Simulation summary

Calculations on a free-standing 2D crystal of HgSnSe2 with r2SCAN+D3(BJ) yield a formation energy of -0.13 eV/atom.
Calculations on Pt3TaMg2 (P4/mmm, #123) with DFT-PBEsol yield a formation energy of -0.76 eV/atom.
Calculations on PdNiCo2Si4 (P1, #1) (1 + 1 superlattice) with DFT-PBEsol yield a formation energy of -0.57 eV/atom.
Calculations on ZnMg3Se2Te2 (Pmm2, #25) with DFT-r2SCAN yield a formation energy of -1.09 eV/atom.
Calculations on V2FeRu (Pmmm) (3 + 3 superlattice) with DFT-PBEsol yield a formation energy of -0.19 eV/atom.
With DFT-r2SCAN, we obtain for GaCoFeGe (P4/mmm, #123) (2 + 2 superlattice) (remark: doubtful: it includes the strain energy of another functional's geometry) a formation energy of 0.08 eV/atom.
Calculations on CuNiSrSi (P63mc, #186) with DFT-HSE06 (remark: doubtful: it includes the strain energy of another functional's geometry) yield a formation energy of -0.39 eV/atom.
With SCAN, we obtain for SnMgSbAs (Cc, #9) (remark: doubtful: it includes the strain energy of another functional's geometry) a formation energy of -0.25 eV/atom.
Calculations on ZnSrPF (P4/nmm, #129) with PET-MAD-S 1.6+D3(BJ) (machine-learned potential) yield a formation energy of -2.17 eV/atom.
With DFT-PBEsol, we obtain for PtIrCo2Zr8 (P4212, #90) (2 + 2 superlattice) a formation energy of -0.49 eV/atom.
Calculations on PdPtMo (Imm2, #44) with MACE-MPA-0 (machine-learned potential) yield a formation energy of -0.27 eV/atom.
Calculations on Pd3Co4Fe (I4/mmm, #139) with MACE-MPA-0 (machine-learned potential) yield a formation energy of 0.07 eV/atom.